DFT (PBEsol) gives Au₅LuY₂ (Amm2, No. 38) (remark: doubtful: the cell and its end members may not have kept one structure) an energy of mixing from Y3Au5 and Lu3Au5 in the P-62m structure of -0.941 meV/atom.